{"formula": "BSe", "case": "sheet", "xc": "DFT (LDA)", "calculated lowest direct bandgap [eV]": 3.237}
{"formula": "GaTeSiAs", "case": "2D sheet, 180°-twisted bilayer, Te-on-Si stacking", "xc": "HSE06+D3", "calculated lowest direct bandgap [eV]": 1.502, "adhesion energy between the two layers [J/m²]": 0.202}
{"formula": "SiP", "case": "2D sheet", "xc": "rVV10", "calculated lowest direct bandgap [eV]": 2.297}
{"formula": "MgCaSbI", "case": "2D sheet, bilayer, 180° twist, I on top of I", "xc": "rVV10", "calculated lowest direct bandgap [eV]": 1.963}
{"formula": "Po₃Bi₂", "case": "2D sheet, bilayer, parallel stacking, Po above subsurface Po", "xc": "HSE06+D3", "calculated lowest direct bandgap [eV]": 0.571, "adhesion energy between the two layers [J/m²]": 0.342}
{"formula": "ZnPbSeTe", "case": "2D sheet, 180°-twisted bilayer, Se-on-Te stacking", "xc": "HISS", "calculated lowest direct bandgap [eV]": 1.928}
{"formula": "LaFI₂", "case": "2D sheet, 180°-twisted bilayer, I-on-F stacking", "xc": "HSE12", "calculated lowest direct bandgap [eV]": 4.124}
{"formula": "GaSe", "case": "2D sheet, bilayer, 180° twist, Se above subsurface Se", "xc": "DFT (LDA)", "calculated lowest direct bandgap [eV]": 1.422}
{"formula": "ZrSeHI", "case": "2D sheet, bilayer, parallel stacking, Se over Zr", "xc": "HLE17", "calculated lowest direct bandgap [eV]": 0.527}
{"formula": "Po₂Bi₂S", "case": "2D sheet, parallel bilayer, Po-on-Po stacking", "xc": "r2SCAN+D4", "calculated lowest direct bandgap [eV]": 0.939}
{"formula": "Ga₂Mg₂S₅", "case": "2D sheet", "xc": "HISS", "calculated lowest direct bandgap [eV]": 3.083}
{"formula": "Sb2S2Te", "case": "sheet", "xc": "HSE12s", "calculated lowest direct bandgap [eV]": 1.594}
{"formula": "MgSnSi2O6", "case": "sheet, two layers, parallel, Sn over Si", "xc": "rev-vdW-DF2", "calculated lowest direct bandgap [eV]": 2.883}
{"formula": "HfSSe", "case": "2D sheet, 180°-twisted bilayer, Se-on-S stacking", "xc": "DFT-PBEsol", "calculated lowest direct bandgap [eV]": 1.607}
{"formula": "GaInSSe₂", "case": "2D sheet", "xc": "rev-vdW-DF2", "calculated lowest direct bandgap [eV]": 0.441}